Simulation summary

formula	space group	system	method	remark	formation energy [eV]
orthorhombic C4NbTaTi2	Pmmm	neutral Vac_C defect (next to 2 Nb, 2 Ta and 2 Ti), 32-atom cell, from the pure elements	GGA-PBEsol	-	0.65
hexagonal Ge2HfRh3	P63/mmc	neutral Rh_i defect, 36-atom cell, from the pure elements	GGA-PBEsol	-	1.95
monoclinic GeSi7Sn4	Cm	neutral Vac_Sn defect (site 4 of 4), 36-atom cell, from the pure elements	PET-OMat-S (machine-learned potential)	doubtful: a label or description may not fit the structure that was computed	0.65
tetragonal Al5Co	I4/mcm	neutral Co_Al defect (9-fold site), 24-atom cell, Co-rich	OFR2	doubtful: it includes the strain energy of another functional's geometry	0.13
cubic C4TaTi3	Pm-3m	neutral Vac_C defect (next to 6 Ti), 32-atom cell, from the pure elements	PET-MAD-S 1.6 (machine-learned potential)	-	0.70
Pt3S8Sn	-	neutral Pt_S defect (site 1 of 4) in a sheet, 36-atom cell, from the pure elements	PET-MAD-S 1.6 (machine-learned potential)	-	2.43
triclinic AlAs2B	P1	neutral Vac_As defect (site 1 of 6), 24-atom cell, from the pure elements	r²SCAN	-	2.97
cubic Ag3Te	Pm-3m	neutral Vac_Te defect, 32-atom cell, Ag-rich	OFR2	doubtful: it includes the strain energy of another functional's geometry	1.48